Simulation summary

LAK on r²SCAN geometries run on Sb-doped SiGe (F-43m, 7.3×10²⁰ cm⁻³, 3.12% of Ge sites substituted), ordered alloy phase, periodic dopants in the neutral charge state, undoped r2SCAN lattice vectors, spin-orbit effects omitted (remark: not checked against measurements) finished: doping-induced valence band edge shift (aligned at the host cores) = -0.046 eV, VBM spectral weight = 100 %, Sb contribution to the valence band maximum = 2.4 %, ΔE_CBM (doped minus undoped, host cores aligned) = -0.060 eV, fraction of spectral weight preserved at the conduction band edge = 99 %, Sb character of the CBM = 4.8 %
HSE06 ΔSCF on r²SCAN geometries run on HfO4Si [I4_1/amd, #141], complex formed by nitrogen on the oxygen site and a missing oxygen atom, charge +1, atom: Hf with 6 O at 2.03 to 2.27 Å and 1 N at 2.15 Å, 2.2 Å from the defect (remark: such values missed their lab check, which had only other elements; the frozen core may make Hf's shifts 10 to 20% too large) finished: EB(Hf 4f) − EB(Hf 4f, perfect crystal) = -0.01 eV
ωB97M-V/SMD//B3LYP-D4 with no outer waters run on [Cu(C6H5O2)(OH)]⁻ anion in water, linear, singlet, ligand bound by 1 phenolic O, protonated at phenolic O; ligand, in any protonation state: catecholate finished: HOMO energy = -7.542 eV, ε_LUMO (orbital may be diffuse) = 0.863 eV, solvation energy from a continuum solvent model = -228.9 kJ/mol, dipole moment about the center of mass = 5.69 D
ωB97X-D3(BJ) run on gas-phase CH4 activation by Mo(CO)5 through oxidative addition to yield MoH(CH3)(CO)5 finished: Hirshfeld charge of the molybdenum atom in the product = 0.25 e